First-principles data

| compound | theory | remark | result |
|---|---|---|---|
| gas-phase reaction [SrBr2]2 → 2 SrBr2 | ωB97M(2)//PBE0-D3(BJ) | not checked against measurements | 298 K dissociation enthalpy 228.9 kJ/mol |
| gas-phase reaction [Y(OEt)3]2 → 2 Y(OEt)3 | ωB97M-V//PBE0-D3(BJ) | not checked against measurements | 298 K dissociation enthalpy 273.4 kJ/mol; Gibbs free energy of reaction at 298 K and 1 bar 194 kJ/mol; Gibbs free energy of reaction at 500 K and 1 bar 138 kJ/mol; Gibbs free energy of reaction at 700 K and 1 bar 83 kJ/mol |
| gas-phase reaction [Ba(OtBu)2]2 → 2 Ba(OtBu)2 | PBE0-D3(BJ) | not checked against measurements | 298 K dissociation enthalpy 210.8 kJ/mol; entropy of reaction at 298 K and 1 bar 245 J/(mol K) |
| gas-phase reaction W2O2Cl8 → 2 WOCl4 | optB88-vdW//PBE0-D3(BJ) | not checked against measurements | Δ_dissH(298 K) 36.4 kJ/mol |